| formula | space group | case | functional | remark | surface energy [J/m²] |
|---|---|---|---|---|---|
| MgAgSb | I-4c2 | (001) surface | r²SCAN | - | 0.5 |
| triclinic ordered CuIn0.5Al0.5Se0.5S1.5 | #1 | (100) face | r2SCAN+rVV10 | - | 0.7 |
| Ti3Cu | Pm-3n | (321) surface | PBEsol | - | 2.3 |
| GdFeNi4 | P6/mmm | (0001) surface | r²SCAN | - | 2.1 |
| hexagonal Sr2Pb3Si3O11 | #174 | (10-11) face | r²SCAN | may be polar | 0.8 |
| tetragonal LiLuMo2O8 | #82 | (114) face | r²SCAN | perhaps lowered by a distortion | 0.6 |
| hexagonal ordered Hf0.5Ti0.5N | #194 | (10-13) face | r²SCAN | - | 2.0 |
| Cu11Zn3GeS15 | P31m | (0001) surface | r²SCAN | - | 0.3 |
| tetragonal MgCN2 | #122 | (100) face | r2SCAN+rVV10 | - | 0.3 |
| rhombohedral Al3CrS6 | #146 | (11-26) face | r²SCAN | - | 0.5 |
| orthorhombic Zn2CoMn9N12 | #69 | (001) face | r²SCAN | - | 1.0 |
| Ba3Sc2IrO9 | Immm | (130) surface | r²SCAN | may be polar | 1.2 |
| monoclinic ordered Hf0.5Ti0.5Nb2O4N2 | #12 | (110) face | r²SCAN | - | 0.9 |
| orthorhombic MnFeNi2B4 | #25 | (001) face | r²SCAN | - | 2.1 |
| tetragonal KBa3Hf2Nb2O12 | #123 | (001) face | r2SCAN+rVV10 | - | 1.2 |
| orthorhombic WTe5 | #63 | (021) face | r2SCAN+rVV10 | perhaps lowered by a distortion | 0.1 |
| tetragonal HfSiO4 | #141 | (110) face | r²SCAN | - | 1.5 |
| tetragonal Nb2ReB2 | #127 | (110) face | PBEsol | - | 3.6 |
| WSeS | P-6m2 | (10-14) surface | r2SCAN+rVV10 | may be polar | 1.2 |
| trigonal LaAl2Si2 | #164 | (01-12) face | r²SCAN | - | 0.9 |
| monoclinic Au2InSb | #6 | (110) face | r²SCAN | - | 0.4 |
| rhombohedral NaVO3 | #161 | (01-12) face | r²SCAN | - | 0.6 |
| triclinic Zn(OH)2·H2O | #1 | (010) face | PBEsol | - | 0.3 |
| tetragonal BePdSe2 | #131 | (114) face | r²SCAN | - | 0.7 |
| orthorhombic Sc2MoB5 | #63 | (170) face | r²SCAN | - | 2.8 |
| trigonal Al2Ti2SnGeSiO13 | #143 | (2-1-11) face | r²SCAN | - | 1.5 |
| hexagonal Mg3W2Mo3N10 | #194 | (10-11) face | r²SCAN | may be polar | 2.9 |
| orthorhombic Y4Ni3ZrO14 | #53 | (011) face, spin polarisation off | r2SCAN+U | may be polar | 1.3 |
| Rb2HfO3 | P21/m | (010) surface | r²SCAN | - | 0.3 |
| orthorhombic BaMgPt2O6 | #63 | (001) face | r²SCAN | may be polar | 1.6 |
| triclinic Tl2MgNiGaAl9F36 | #2 | (100) face | r²SCAN | - | 0.8 |
| tetragonal Hg2SnSe4 | #82 | (001) face | r2SCAN+rVV10 | - | 0.4 |